Simulation summary

Au4SO4Te in P213
functional: DFT-r2SCAN
clamped-ion permittivity ε∞ computed with the r2SCAN functional: 10.52

Sb2AsS2 in C2/m
functional: DFT-r2SCAN
clamped-ion permittivity ε∞ computed with the r2SCAN functional: 14.55